formula & space group & system & method & result \\
\hline
Ag2 Al1 Y3 & P4/mmm & substitutional Zn on the Ag site, sublattice concentration 1/8 & DFT (r2SCAN) & substitution energy -0.11 eV \\
Nb1 O10 V1 W2 & C2 & - & DFT (r2SCAN) & energy of formation -2.43 eV per atom \\
NbIrCo & P63/mmc & (11-20) surface, 8.4 Å film & DFT-PBEsol & work function 4.72 eV \\
In5 Rh1 & I4/mcm & neutral native Rh interstitial, 24-atom simulation cell & DFT (r2SCAN) & largest shift of a host atom 0.148 Å \\
two-layer pseudowollastonite (CaSiO3) & C2/c & B substituting for Si (site 1 of 2), 1 in 6 & hybrid DFT (HSE06) & substitution energy 3.53 eV \\
Ag2 As1 Sb1 Sr1 & P4/nmm & - & PET-MAD-S 1.6 (machine-learned potential) & lowest optical phonon at the zone centre (negative if imaginary) 21.42 cm⁻¹ \\
B1 F6 In1 Sr1 & P1 & - & hybrid DFT (HSE06) & calculated band gap 3.85 eV \\
Hf1 O8 Si1 Ti2 & P2/m & - & DFT (r2SCAN) & lattice constant a 4.521 Å; lattice constant b 2.974 Å; lattice constant c 9.159 Å \\
Co1 P2 U1(100) surface & P4/nmm & film thickness 7.3 Å & optB86b-vdW & work function 4.14 eV \\
Pt2Ag5 & C2/m & (100) surface, 8.9 Å film & DFT-PBEsol & work function 5.07 eV \\
Y3 Zn1 & P4/mmm & neutral interstitial O atom, 32-atom simulation cell & hybrid DFT (HSE06) & density of states within about 0.4 eV of the Fermi level 0.901 states/eV per atom \\
Co1 Ga3 Ti2(10-10) surface & P63/mmc & film thickness 13.0 Å & DFT (LDA) & density of states within about 0.2 eV of the Fermi level 1.153 states/eV per atom; spin polarisation near the Fermi level -2.02 %; largest spin moment on one atom 0.342 μB \\